Calculated properties

monoclinic Ba₃Mn₂Ge₄O₁₄ (space group C2) by r2SCAN+U => shear modulus 25.9 GPa, Young's modulus 71.2 GPa, Poisson ratio 0.37, density 5.16 g/cm³, hydrostatic bulk modulus 92.6 GPa, universal anisotropy index 9.2